Formula  System  Functional  Remark  Log10 of the rate constant of the reaction from the adsorbed state in s⁻¹ (250 °C)  Log10 of the reaction probability per collision (250 °C)
aminated monoclinic HfO2(001) with 3.8 × 10¹⁴ cm⁻² bridging NH2 and 3.8 × 10¹⁴ cm⁻² bridging OH  reaction O-H* + HfCl4 → O-HfCl3* + HCl at a full inhibitor layer of butanethiol (bound by BuSH + NH2* → C4H9S* + NH3; 3.8 per nm²), surface cell area 1.06 nm², p = 10 Pa  transition-state theory on HSE06-D3(BJ)//r²SCAN+rVV10  not checked against measurements; from a constrained structure, not a true saddle; the slab has a lower form; the top is only an upper limit; the top may be a constrained point on the way into the layer; with estimated vibrations  7.7  -5.6